Computed values

Calculations on InPd6Ba2Sb (R-3m) with r²SCAN yield a solar absorptance αs (opaque) of 48 %, a T_vis of a 10 nm film of 30 %, a spectral width of the indefinite-permittivity range of 0.00 eV and a mean interband ε″ (800–2500 nm) of 30. Calculations on Y3NiIn3Ge2 (P-62m) with r²SCAN (remark: metallic, and in good metals electrons carry most of the heat) yield a bulk modulus divided by modulus of rigidity of 1.77, a longitudinal elastic wave velocity (vl) of 4.53 km/s, a transverse speed of sound of 2.57 km/s, an average speed of sound of 2.86 km/s, a Debye characteristic temperature of 306 K and a theoretical minimum κL of 0.69 W/m-K. Calculations on MnBi4Se7 (C2/m) with r2SCAN+rVV10 yield a mean energy of the filled selenium 4p states measured from the valence band edge of -2.46 eV. Calculations on beta-TcCl3 with r2SCAN+rVV10 yield an in-plane electron effective mass of 1.8 mₑ, a m*_DOS (electrons) of 3.9 mₑ, an effective density of states for electrons at T = 300 K of 1.9e+20 cm^-3, an energy separation to the next conduction band of the same spin of 0.30 eV, a hole effective mass mp* of 9.2 mₑ and an in-plane hole effective mass of 6.2 mₑ.